Calculated properties

HSE06 on r2SCAN geometries gives N_Se at the Se core of the 30° Shockley partial dislocation in ZnSe in F-43m (Burgers vector 1/6⟨112⟩, line direction ⟨110⟩, glide plane (111), lowest-energy core found, one defect per 16.0 Å of line) (remark: the same calculation in r2SCAN missed its lab check in Si; includes the potential of a charged line, which depends on the cell) a binding energy to the dislocation (positive if they attract, charge -1) of -0.22 eV.
r2SCAN meta-GGA predicts that a He interstitial in Ti in P63/mmc (most favorable position, He 3-fold coordinated by Ti) has a Bader charge of He of -0.23 e and a Bader volume of He of 4.4 Å³.
HSE06 at r2SCAN's lattice predicts that N on P's site next to O on P's site in zinc-blende GaP in F-43m (charge -1, C1 symmetry, local vibrational mode: the 2nd highest of 5) (remark: the cell may be too small) has a harmonic wavenumber (64-site cell, one k-point) of 525 cm-1.
HSE06 on r2SCAN geometries predicts that Ge-doped AlAs (F-43m, 6.8×10²⁰ cm⁻³, 3.12% of As sites substituted) (periodic neutral impurities, r2SCAN lattice of the undoped host, spin-orbit coupling neglected) (remark: not checked against measurements) has a dopant scattering potential for holes (rms matrix element times cell volume, between states 0.55 Å⁻¹ apart and 0.17 eV from the band edge) of 120 eV Å³.
RPBE//rev-vdW-DF2 gives CH2CHCH2 loss from Rh(CH2CHCH2)3* to give Rh(CH2CHCH2)2* and CH2CHCH2* on Rh(111) with a pre-existing adlayer of 1.9 CH2CHCH2 per nm² (periodic surface cell of 1.57 square nanometres) (remark: the barrier may be far too high, as the path may not begin at the reactant's lowest pose; DFT didn't follow the whole path; the reactant is unbound in this method, so this means little) an activation barrier from the adsorbed reactant of 0.17 eV.
optB88-vdW on rev-vdW-DF2 geometries predicts that an ordered monolayer of the thiol C6H6S (R-SH → RS* + ½ H2, R = phenyl) on bare θ-TaN(0001), ending in Ta (remark: this kind of calculation missed its lab check; at one density or more, a ring has leant over, and binds through its carbons) has a packing density with the lowest energy per molecule (out of 3.36, 3.84 and 4.48) of 3.36 molecules/nm².
optB88-vdW on rev-vdW-DF2 geometries predicts that an ordered monolayer of the amine C12H27N (R-NH2 → RNH2*, R = dodecyl) on bare Au(111) (remark: this kind of calculation missed its lab check; without the herringbone reconstruction; at one density or more, not every molecule is bonded to the surface) has a packing density with the lowest energy per molecule (out of 3.92, 4.58 and 5.49) of 5.49 molecules/nm².
HISS predicts that an interfacial Ge dangling bond (Si₂Ge back-bonds) at SiO2 on unstrained Si0.25Ge0.75(001) (0.9 Å into the Si0.25Ge0.75 from interface 1, total charge 0, reaction: Ge• + H2O → Ge-OH + H) (remark: one path at one site in one model; the released atom ends up bonded, not free; not checked against measurements) has a forward barrier of 1.28 eV.
r2SCAN+rVV10 gives layered hexagonal (held flat) Al0.75Sc0.25N with C on 4.17% of the anion sites and O on 4.17% of the anion sites (0 GPa, Al36Sc12C2N44O2 quasirandom supercell, single configuration) a mean Bader charge of Al of 2.51 e, a mean Bader charge of Sc of 1.88 e, a mean Bader charge of N of -2.37 e, a mean Bader charge of O of -1.61 e and a mean Bader charge of C of -2.68 e.
r2SCAN meta-GGA predicts that an In atom (bonded to 5 O at 2.09 to 2.20 Å) in amorphous indium gallium zinc oxide with an atomic ratio of In:Ga:Zn = 5:1:6 (quenched structure 6, no defects) (remark: such values missed their lab check, which had only other elements; a learned potential made the glass) has a quadrupole coupling C_Q of ¹¹⁵In of -124 MHz and a field-gradient asymmetry η of 0.66.
rev-vdW-DF2 predicts that the reaction Al(C2H5)* + H* → Al* + C2H6* on Al-terminated D023-ZrAl3(110) has a Al-C distance in the transition state (breaking bond) of 2.23 Å, a C-H distance in the transition state (forming bond) of 1.45 Å, a magnitude of the transition state's imaginary frequency (rigid slab) of 1312 cm-1, a net Bader charge on the adsorbate in the transition state of -0.34 e and a zero-point correction to the forward barrier of -0.03 eV.
r2SCAN meta-GGA predicts that the •Ge≡Ge3 defect near the GeO2/Ge(111) interface (0.9 Å into the Ge from interface 2, total charge 0, reaction: Ge• + H2 → Ge-H + H) (remark: one path at one site in one model; the released atom ends up bonded, not free; only H's modes are counted; not checked against measurements) has a zero-point correction to the forward barrier (with hydrogen) of -0.148 eV, a zero-point correction to the forward barrier (with deuterium) of -0.105 eV, a zero-point correction to the reverse barrier (with hydrogen) of -0.194 eV, a zero-point correction to the reverse barrier (with deuterium) of -0.137 eV, a zero-point correction to the reaction energy (with hydrogen) of 0.046 eV and a zero-point correction to the reaction energy (with deuterium) of 0.032 eV.
PBEsol ΔSCF on HSE06 geometries gives an O atom (bonded to 2 Si at 1.62 Å with an angle of 128°; 2.5 Å from the defect's centre; 3.6 Å into the amorphous SiO2 from the interface) at interstitial H (charge 0; spin moment 1 μB; 1.8 Å into the amorphous SiO2 from the interface) in a stack of SiO2-capped Si0.5Ge0.5(001) pseudomorphically strained to silicon (remark: atoms' shifts narrowly missed their lab check; one small model of the interface; the alloy is an ordered stand-in; the mean of any spin-split line) a core-level O 1s binding-energy shift (relative to the same atom without the defect) of 0.03 eV.
G0W0@ωB97X-D3(BJ)//ωB97X-D3(BJ) predicts that gaseous Ir(C2H4)2 (name: bis(ethylene)iridium) (remark: not checked against measurements) has a binding energy of occupied level 1 (counted from the highest, with levels of like energy grouped) of 7.3 eV, a binding energy of occupied level 2 (counted from the highest, with levels of like energy grouped) of 7.8 eV, a binding energy of occupied level 3 (counted from the highest, with levels of like energy grouped) of 8.1 eV, a binding energy of occupied level 4 (counted from the highest, with levels of like energy grouped) of 8.2 eV, a binding energy of occupied level 5 (counted from the highest, with levels of like energy grouped) of 8.8 eV and a binding energy of occupied level 6 (counted from the highest, with levels of like energy grouped) of 8.9 eV.
DFT (PBEsol) predicts that Hf0.5Zr0.5O2 with the monoclinic P21/c structure and dual cation substitution by La (3.12%) and P (3.12%) (0 GPa, Hf15Zr15LaPO64 quasirandom supercell, single configuration) (remark: not checked against measurements) has a shortest edge of the pseudocubic cell of 5.150 Å, a middle edge of the pseudocubic cell of 5.180 Å and a longest edge of the pseudocubic cell of 5.319 Å.
rev-vdW-DF2 predicts that the splitting of surface-bound Si3H8 into adsorbed SiH3SiHSiH3 and one hydrogen adatom on the silicon-terminated (111) face of NiSi2 precovered with 15.6 nickel atoms per square nanometer (periodic surface cell of 1.15 square nanometres) (remark: this method missed its lab check on clean surfaces' barriers; an adsorbate has partly split; it may split as it lands; the barrier may be far too high, as the path may not begin at the reactant's lowest pose) has an activation barrier from the adsorbed reactant of 0.51 eV.
rev-vdW-DF2 predicts that the band of the O-H stretch of weakly hydrogen-bonded OH bonded to Si (the lower in wavenumber of 2 such; one mode per cell) at the reacting site after the step O-Hf(C5H5)(OH)2* + H2O → O-Hf(OH)3* + CpH (earlier: HfCp(NMe2)3 binds at O-H and loses NMe2 as HNMe2, then H2O replaces the grafted group's NMe2 with OH, releasing HNMe2 (twice)) on α-cristobalite SiO2(101) surface with 4.9 single silanol groups per nm² (slab model with a cell area of 1.6 nm²) (remark: such values missed their lab check in r2SCAN+rVV10; the product may have lower forms) has a harmonic wavenumber of 3564 cm-1.
r2SCAN molecular dynamics predicts that the recoil ejection of HfF from the surface of rearranged form of amorphous HfO2 with F, then modified (O replaced by 2 F: 3.3 per nm²) (HfF launched outward along the surface normal with 15.9 eV, all its atoms at one velocity, 6 Hf-F surface bonds, Hf 1.82 Å below the highest atom, 1.19 nm² cell at 0 K, single run, the outgoing fragment being the kicked atoms with any ligands still hanging on, minus any that broke away) (remark: may be off, as the trajectory didn't conserve energy well; a learned potential made the glass) has a kinetic energy of the departing fragment along the normal (at 141.75 fs) of 3.73 eV, a kinetic energy of the departing fragment along the normal (at 170.66 fs) of 3.80 eV, a kinetic energy of the departing fragment along the normal (at 194.66 fs) of 4.38 eV, a kinetic energy of the departing fragment along the normal (at 220.96 fs) of 3.18 eV and a kinetic energy of the departing fragment along the normal (at 250.65 fs) of 2.36 eV.
r2SCAN+rVV10 predicts that fluorinated anatase TiO2(001) carrying 4.7 atop F per square nanometre, after uptake of 3.1 HF per square nanometre (in-plane supercell area: 1.28 nm2) (remark: a rebuilt layer, which a real surface needn't reach) has a mean Bader charge (added H bonded to 1 O) of 0.64 e and a mean H-O bond length (added H bonded to 1 O) of 0.975 Å.
r2SCAN+rVV10 predicts that a loss peak (mostly the Sn-H stretch of SnH bonded to three Si) in the infrared difference spectrum (after less before, reacting groups only, field normal to the surface, 20 cm-1 line width) of the step H* + H* → H2(g) (at the two atoms of one dimer (Si-H and Sn-H)) on otherwise adsorbate-free Si(001)(2×1) (slab model with a cell area of 2.4 nm²) (remark: the product may have lower forms) has a harmonic wavenumber of 1877 cm-1.
r2SCAN meta-GGA gives an O atom (bonded to 2 In, 1 Ga and 1 Zn; 2.64 Å from the defect) at interstitial H (charge -1; as H on metal; nearest metals In at 1.8 Å, Ga at 1.9 Å, Zn at 2.5 Å, Zn at 3.2 Å and In at 3.3 Å) in amorphous indium gallium zinc oxide with an atomic ratio of In:Ga:Zn = 2:1:3 (remark: not checked against measurements; a learned potential made the glass; usually not the lowest form at this charge; includes a lasting rearrangement of the glass; without the cell's charged background, about 0.2 eV higher per unit of positive charge; with the core hole its sign may differ) an initial-state O 1s binding-energy shift (relative to its element's mean in the defect-free film) of -0.21 eV and an initial-state O 1s binding-energy shift (relative to the same atom without the defect) of -0.17 eV.
r2SCAN meta-GGA gives an In atom occupying a C lattice site in Ti3SiC2 in P63/mmc a Bader charge of In of -0.66 e, a magnetic moment of In of 0 μB, a relaxation volume of 20.7 Å³, a shortest In-Ti distance of 2.41 Å and a shortest In-C distance of 3.10 Å.
HSE06-D3(BJ)//r2SCAN+rVV10 gives the reaction In(CH3)2* + H* → InCH3* + CH4(g) (elimination from an adsorbed fragment; the group's CH3 leaves with the other site's H) at two bonded surface atoms (In-H and N-In(CH3)2) on otherwise clean InN(10-10) (1.61 nm² cell) (remark: not checked against measurements; the initial surface has a lower form; the surface rearranged as it relaxed) a reaction energy (to the separated products) of 0.08 eV and a reaction energy (to the adsorbed products, before desorption) of -0.21 eV.
LC-ωPBE-D3(BJ)/SMD//B3LYP-D4 gives hydrolytic cleavage of the zinc–selenium bond of the ZnSe model compound Zn(OH)(H2O)2-SeH by H3O⁺ in aqueous acid (3 more waters included explicitly, 1 mol dm⁻³ etchant, proceeds by hydrolysis) (remark: this method missed its lab check; the metal has fewer neighbors than in many solids, so may react far more easily than its film; the metal may hold too few waters; ωB97M-V's barriers on metals are below measured ones) a Gibbs energy barrier at 25 °C (largest rise from the reactants or any minimum reached first) of 51.3 kJ/mol and a log10 of the Eyring rate per bond in s⁻¹ (25 °C, 1 mol/L of etchant) of 3.8.
ωB97X-D3(BJ) gives the saddle point for the gas-phase SiBr3I + HI → SiBr2I2 + HBr protonolysis reaction (singlet pathway) a Si-Br distance (breaking bond) of 2.47 Å, a Si-Br Mayer bond order (breaking bond) of 0.71, a H-I distance (breaking bond) of 2.05 Å, a H-I Mayer bond order (breaking bond) of 0.32, a Si-I distance (forming bond) of 2.71 Å and a Si-I Mayer bond order (forming bond) of 0.74.
HSE06 hybrid DFT predicts that a Sn atom occupying a Ge lattice site paired with a missing Si atom in zincblende Si0.5Ge0.5 in F-43m (an ordered alloy, charge +1, spin 1/2, about Cs symmetry, nucleus: Si with 4 Ge at 2.39 to 2.42 Å, 6.01 Å from the atom with the most spin, mean of 2 alike) (remark: sensitive to the k-mesh; the isotropic part lacks core polarization) has an isotropic ²⁹Si hyperfine coupling a of -3.57 MHz and an axial ²⁹Si hyperfine coupling b (A∥ = a + 2b) of -3.27 MHz.
r2SCAN-D4/SMD//B3LYP-D4 predicts that Si–C bond cleavage in the SiC or SiCO cluster model SiF3-C(SiH3)3 by HF in aqueous solution (plus 3 explicit H2O, etchant conc. 1 M, proceeding associatively) (remark: this method missed its lab check) has a Gibbs energy barrier at 25 °C (largest rise from the reactants or any minimum reached first) of 119.3 kJ/mol and a log10 of the Eyring rate per bond in s⁻¹ (25 °C, 1 mol/L of etchant) of -8.1.
RPBE//rev-vdW-DF2 gives splitting of chemisorbed HCl into chlorine and hydrogen adatoms on Ru(0001) pre-covered by chlorine at 6.9 atoms/nm² (periodic surface cell of 1.02 square nanometres) (remark: not checked against measurements; an adsorbed state may be short-lived) a reaction energy (each species adsorbed separately) of -0.01 eV.
r2SCAN meta-GGA gives (210) cleavage of TiC in Fm-3m (both surfaces Ti–C terminated, initial interplanar distance 0.97 Å at the cleavage plane) (remark: not checked against measurements) a rigid work of separation (both faces together, unrelaxed) of 6.75 J/m², a peak traction (in rigid separation) of 44.2 GPa, an opening at the peak traction of 0.55 Å and a rigid work of separation per broken bond of 1.47 eV.
r2SCAN meta-GGA gives (110) cleavage of TiAl in P4/mmm (Strukturbericht L1_0, initial layer spacing d = 1.41 Å across the cut, half-crystals ending in Al and Ti respectively) (remark: r2SCAN probably overstates the clean faces' magnetism) a largest atomic magnetic moment (at a rigid opening of 1.9 Å) of 0.59 μB, a largest atomic magnetic moment (at a rigid opening of 2.6 Å) of 1.13 μB, a largest atomic magnetic moment (at a rigid opening of 3.6 Å) of 1.17 μB and a largest atomic magnetic moment (rigidly separated, far apart) of 1.18 μB.
rev-vdW-DF2 predicts that SiH3 adsorbed on Si-terminated IrSi(011) (axes b < a < c) precovered with 15.3 Si per nm² (1.57 nm² cell) (remark: this method missed its lab check on clean surfaces; the layer is metastable) has a formation energy (against SiH4(g) and H2(g)) of -0.93 eV.
DFT (PBEsol) gives the band of the antisymmetric W-O stretch of O bonded to Ga and W (mixed with the Ga-O stretch of O bonded to Ga and W; one mode per cell) at the reacting site after the step O-H* + O-WF5* → (O)2WF4* + HF (earlier: WF6 binds at O-H and loses F as HF) on a-InGaZnO4 surface at a coverage of 6.9 OH/nm² (slab model with a cell area of 1.2 nm²) (remark: one small patch, and a learned potential made the glass; the product may have lower forms) a mean length of the stretching bonds of 1.820 Å.